Task: estimate the RPBE on r2SCAN geometries result for Mn replacing Zr (Mn_Zr) in ZrC in Fm3̄m (remark: not checked against measurements).
Answer: heat of solution of manganese (references: bulk Mn and bulk Zr) 3.59 eV

Q: What does PBEsol on r2SCAN geometries give for a single interstitial Fe atom in a-Al₂O₃ (net charge +3, Fermi energy at midgap, cell average over ground-state sites) (remark: not checked against measurements; a learned potential made the glass; the glass settled further in some cells)?
A: The formation energy in the Fe-rich limit (bulk Fe reference) is 3.08 eV and the solution energy relative to a free Fe atom is -2.58 eV.